Simulation summary

crystal; symmetry; case; theory; remark; result
Hf(NH2)Cl3* dissociation to Hf(NH2)Cl2* + Cl* on the HfN(100) surface exposing both Hf and N; -; -; harmonic transition-state theory on rev-vdW-DF2; "this method missed its lab check on barriers; the program warned about an electronic state"; "log10 of the forward rate constant in s⁻¹ (200 °C) 0.7; log10 of the forward rate constant in s⁻¹ (300 °C) 2.9; log10 of the forward rate constant in s⁻¹ (400 °C) 4.4; log10 of the backward rate constant in s⁻¹ (300 °C, per site at unit coverages) 9.3"
an isolated pair of neutral Ti and Y atoms; -; lowest electronic state found, relative to the separate atoms; scalar-relativistic Hartree-Fock; not checked against measurements; "interaction energy (0.25 Å apart) 9056.2 eV; interaction energy (0.3 Å apart) 5983.0 eV; interaction energy (0.35 Å apart) 4114.7 eV; interaction energy (0.4 Å apart) 2825.4 eV; interaction energy (0.45 Å apart) 2012.3 eV; interaction energy (0.5 Å apart) 1483.8 eV"
gas-phase ligand exchange Rh(CH2CHCHCH2)Cp + Al(CH3)3 → Rh(CH2CHCHCH2)(CH3) + Al(CH3)2Cp; -; -; ωB97X-D3(BJ); -; "Rh-C distance (reacting bond in the first reactant) 2.20 Å; Rh-C Mayer bond order (reacting bond in the first reactant) 1.89; Hirshfeld charge on the Rh in the first reactant 0.34 e; Al-C distance (reacting bond in the second reactant) 1.96 Å; Al-C Mayer bond order (reacting bond in the second reactant) 1.05; Hirshfeld charge on the Al in the second reactant 0.59 e"
InGaZnO4; P2/m; Li on Zn's site next to N on O's site, Ga and Zn ordered in rows, charge +3, C1 symmetry, local vibrational mode: the 3rd highest of 3 found about its light atoms, mainly a stretch of O-Li; DFT (r2SCAN); "further local modes may be missing; may lie within the host's longitudinal optical band"; "share of the mode's kinetic energy (on the defect's Li) 0.51; share of the mode's kinetic energy (on an O 1.76 Å from the defect's Li) 0.24; share of the mode's kinetic energy (on a nearby O) 0.10; share of the mode's kinetic energy (on an O 1.40 Å from the defect's N) 0.02"